{"compound": "CV2", "space_group": "P-3m1", "system": "Ag substituting for V, 1 in 18", "method": "PBEsol", "energy of substitution [eV]": 3.50}
{"compound": "Ba₃OSi", "space_group": "No. 62", "system": "(001) slab, d_slab = 11.1 Å", "method": "optB88-vdW", "remark": "doubtful: it includes the strain energy of another functional's geometry", "surface energy γ [J m-2]": 0.75}
{"compound": "ZnIn6GeN8", "space_group": "Pm", "system": "neutral Ge-on-In antisite (site 6 of 6), 32-atom cell", "method": "HSE06", "computed widest band gap in the vicinity of the Fermi level [eV]": 0.511, "computed energy gap between occupied and unoccupied states [eV]": 0.000}
{"compound": "Al₅Co₄Ta", "space_group": "No. 123", "system": "(101) slab, d_slab = 8.3 Å", "method": "vdW-DF", "computed electronic band gap [eV]": 0.00}
{"compound": "MgZrN2", "space_group": "I41/amd", "system": "(101) surface, 12.0 Å film", "method": "LDA", "EA [eV]": 3.37}
{"compound": "BrCa₂FeO₃", "space_group": "No. 129", "method": "BEEF-vdW", "remark": "not the ground state", "net magnetic moment μ [μB per atom]": 0.62}
{"compound": "Ga₂MnO₈W", "space_group": "No. 65", "method": "EV93", "net magnetic moment μ [μB per atom]": 0.25}
{"compound": "MoPd2", "space_group": "R-3m", "system": "(0001) surface, 6.7 Å film", "method": "r2SCAN", "computed electronic band gap [eV]": 0.00}